DFT results

Formula & Space group & Method & Volume [Å³ per atom] \\
\hline
monoclinic ReW3 & #10 & PET-MAD-S 1.6 (machine-learned potential) & 15.6 \\